Simulation summary

Q: What does PBEsol ΔSCF on r2SCAN+rVV10 geometries give for a surface Ta atom (bonded to 5 N; 0.7 Å below the surface's top heavy atom; one of 16 alike) of distorted cubic TaN(100) without adsorbates (remark: its lab check passed, but had no case like this; the thin slab distorts; the surface is metastable, as it has a lower form; the slab is probably too thin, so it may be 0.4 eV off; its calibration, in a metal, may not carry over)?
A: The Ta 4f7/2 BE (vs. EF, one-point calibration to experiment) is 23.64 eV.

Q: What does r2SCAN ΔSCF on r2SCAN+rVV10 geometries give for a surface Ta atom (bonded to H and 10 Ta, and to O of the adsorbate; level with the adsorbate-free surface's top heavy atom) beside reacted H2O (split into OH (on Ta) and H (on Ta)) on clean Ta(110) (adsorption density 0.81 nm⁻²) (remark: other products may be lower)?
A: The Ta 4f7/2 BE (vs. EF, one-point calibration to experiment) is 22.24 eV, the Ta 4f7/2 core-level shift with respect to the substrate line is 0.67 eV, the initial-state contribution to the Ta 4f7/2 core-level shift relative to the substrate peak is 0.75 eV and the final-state component of the Ta 4f7/2 CLS (referenced to the substrate line) is -0.08 eV.

Q: What does HSE06 ΔSCF on r2SCAN+rVV10 geometries give for a Ta atom (in Cl4Ta; bonded to 4 Cl, and to 2 O of the surface) of the adsorbed product of the step O-H* + TaCl5 → O-TaCl4* + HCl on α-cristobalite SiO2(101) with 4.9 single silanols per nm² (coverage 0.61 per nm²) (remark: its lab check passed, but had no case like this; its calibration, in a metal, may not carry over; the product may have lower forms; less sure for a transition metal in a compound)?
A: The Ta 4f7/2 binding energy (referenced to the vacuum level of the adsorbate-free surface, calibrated to one measured line) is 33.17 eV.